Computed values

amorphous InGaZnO4, In atom (bonded to 6 O; 3.20 Å from the defect) at an O vacancy holding one H (charge -1; as H on metal; the missing O was bonded to 1 In and 3 Zn; nearest metals In at 1.4 Å, Zn at 2.2 Å, Zn at 2.4 Å, Zn at 3.0 Å and In at 3.2 Å) by LAK on r2SCAN geometries (remark: such values missed their lab check, which had only other elements; a learned potential made the glass; metals trap two of the electrons, and in HSE06 such forms are almost never as stable as charge +1; includes a lasting rearrangement of the glass) -> C_Q(¹¹⁵In) -116 MHz